First-principles data

Task: estimate the DFT-PBE result for K2WCl6 (No. 225) (remark: doubtful).
Answer: density of states within about 0.4 eV of the Fermi energy 0.771 states/eV per atom

Q: What does DFT-PBEsol give for a neutral Ta monovacancy (VTa) in TaCo2 (No. 166) (biaxial ε∥ = +1% on (111), 24 atoms/cell)?
A: The density of states within about 0.4 eV of the Fermi energy is 1.404 states/eV per atom, the spin polarization P close to the Fermi level is -17.26 %, the net spin magnetic moment per cell is 6.439 μB and the largest single-site spin moment (m_max) is 0.634 μB.

Task: estimate the rev-vdW-DF2 result for TiNb2TaC4 (No. 10).
Answer: density of states within about 0.4 eV of the Fermi energy 0.342 states/eV per atom

Task: estimate the DFT-PBE result for MnFeNi2Pt4 (No. 139).
Answer: density of states within about 0.4 eV of the Fermi energy 0.831 states/eV per atom, spin polarization P close to the Fermi level -13.67 % and largest single-site spin moment (m_max) 3.450 μB

Task: estimate the DFT (LDA) result for a Li substitutional on Pd (LiPd) in PdNiSi2 (No. 26) (x_Li = 25%).
Answer: density of states within about 0.4 eV of the Fermi energy 0.284 states/eV per atom

Task: estimate the PBE+D3(BJ) result for MoVS4 (No. 187).
Answer: density of states within about 0.4 eV of the Fermi energy 0.291 states/eV per atom, spin polarization P close to the Fermi level -19.83 % and largest single-site spin moment (m_max) 0.708 μB

Task: estimate the GFN1-xTB (tight binding) result for Nb2Se3 (P-1).
Answer: density of states within about 0.4 eV of the Fermi energy 1.284 states/eV per atom

Q: What does DFT-r2SCAN give for Mn3In (No. 187)?
A: The density of states within about 0.4 eV of the Fermi energy is 0.768 states/eV per atom, the spin polarization P close to the Fermi level is 3.27 % and the largest single-site spin moment (m_max) is 3.412 μB.

Q: What does DFT-PBEsol give for Zn substituting for Ag in Lu2IrAgBi2 (R3m) (1 in 4)?
A: The density of states within about 0.4 eV of the Fermi energy is 0.221 states/eV per atom.

Q: What does rSCAN give for a neutral Nb monovacancy (VNb) in 2H-NbS2 (No. 194) (24-atom supercell)?
A: The density of states within about 0.4 eV of the Fermi energy is 0.600 states/eV per atom.

Q: What does DFT-r2SCAN give for a neutral H interstitial in TiHfCN (R3m) (28-atom cell)?
A: The density of states within about 0.4 eV of the Fermi energy is 0.274 states/eV per atom.

Q: What does DFT-r2SCAN give for Ta3C2N (No. 155)?
A: The density of states within about 0.4 eV of the Fermi energy is 0.600 states/eV per atom, the highest Γ-point phonon frequency of the simulation cell is 597.9 cm⁻¹ and the ΔE_mix vs. P-6m2 TaN and P-6m2 TaC is -19.06 meV/atom.

Task: estimate the DFT-PBEsol result for a neutral B interstitial in Ti3PtSi4 (Pm) (32-atom cell).
Answer: density of states within about 0.4 eV of the Fermi energy 0.531 states/eV per atom

Q: What does DFT-r2SCAN give for a Se substitutional on P (SeP) in Nb3CP2 (No. 155) (1 out of 8) (remark: doubtful)?
A: The density of states within about 0.4 eV of the Fermi energy is 0.504 states/eV per atom.

Q: What does DFT (LDA) give for a neutral N monovacancy (VN) in TiTaN2 (No. 164) (36-atom supercell)?
A: The density of states within about 0.4 eV of the Fermi energy is 0.566 states/eV per atom.

Q: What does DFT-r2SCAN give for WMo2 (No. 12)?
A: The density of states within about 0.4 eV of the Fermi energy is 0.536 states/eV per atom.

Task: estimate the rSCAN result for Pb substituting for Sb in NiSbS (P213) (12.5% Pb).
Answer: density of states within about 0.4 eV of the Fermi energy 0.454 states/eV per atom

Task: estimate the revTPSS result for WRuIr2O8 (No. 65).
Answer: density of states within about 0.4 eV of the Fermi energy 0.386 states/eV per atom

Q: What does PW91 give for NbMoN2 (No. 25)?
A: The density of states within about 0.4 eV of the Fermi energy is 0.395 states/eV per atom.

Q: What does DFT (LDA) give for Si4C3Ge (Pmm2)?
A: The density of states within about 0.4 eV of the Fermi energy is 0.103 states/eV per atom.

Task: estimate the rSCAN result for a Ga substitutional on Ge (GaGe) (3-fold site) in Pd6Ge2Si (No. 174) (x_Ga = 25%).
Answer: density of states within about 0.4 eV of the Fermi energy 0.260 states/eV per atom

Task: estimate the SCAN result for MgGa3 (No. 194) (remark: doubtful).
Answer: density of states within about 0.4 eV of the Fermi energy 0.419 states/eV per atom

Q: What does r²SCAN+rVV10 give for a neutral Ti monovacancy (VTi) (site 1 of 3) in ordered TiSi0.875Ge0.125 (No. 12) (32-atom supercell)?
A: The density of states within about 0.4 eV of the Fermi energy is 0.567 states/eV per atom.

Q: What does DFT-PBEsol give for B substituting for C (site 1 of 2) in Si5C2Ge2Sn (R3m) (25% B)?
A: The density of states within about 0.4 eV of the Fermi energy is 0.247 states/eV per atom.